DFT results

With PBEsol, we obtain for Sr substituting for La (next to 3 Au and 4 Pt) in La2PtAu in Amm2 (25% Sr) a density of states within about 0.4 eV of the Fermi energy of 0.721 states/eV per atom.